[DFT (r2SCAN)] Ti3Zn2 (I4/mmm): average Bader volume per Ti atom = 13.3 Å3, average Bader volume per Zn atom = 19.0 Å3
[DFT (r2SCAN)] Na2MgThS4 (P2/m): average Bader volume per Na atom = 9.4 Å3, average Bader volume per Mg atom = 6.2 Å3, average Bader volume per Th atom = 20.3 Å3, average Bader volume per S atom = 33.8 Å3
[DFT (r2SCAN)] MgZn6Ga6 (P6/mmm): average Bader volume per Mg atom = 7.8 Å3, average Bader volume per Zn atom = 15.0 Å3, average Bader volume per Ga atom = 19.6 Å3
[DFT (r2SCAN)] TaWCrMn (F-43m): average Bader volume per Ta atom = 14.0 Å3, average Bader volume per W atom = 17.3 Å3, average Bader volume per Cr atom = 11.6 Å3, average Bader volume per Mn atom = 12.6 Å3
[DFT (r2SCAN)] BaAg2P4 (Fddd): average Bader volume per Ba atom = 27.0 Å3, average Bader volume per Ag atom = 20.9 Å3, average Bader volume per P atom = 21.1 Å3
[r²SCAN+rVV10] NaSr2LaSe4 (P2/m): average Bader volume per Na atom = 9.8 Å3, average Bader volume per Sr atom = 19.4 Å3, average Bader volume per La atom = 22.3 Å3, average Bader volume per Se atom = 40.6 Å3
[DFT (r2SCAN)] Ca5C4S (Cm): average Bader volume per Ca atom = 18.4 Å3, average Bader volume per C atom = 19.1 Å3, average Bader volume per S atom = 33.7 Å3
[DFT (r2SCAN)] TbMoO4Cl (C2/m): average Bader volume per Tb atom = 13.9 Å3, average Bader volume per Mo atom = 11.0 Å3, average Bader volume per O atom = 16.1 Å3, average Bader volume per Cl atom = 30.8 Å3